Mg2Pd2Al in Immm by EAM (force field) (remark: doubtful: it relaxed to a cell whose proportions differ from the given one's by over 8%) → mean atomic volume 19.2 Å³/atom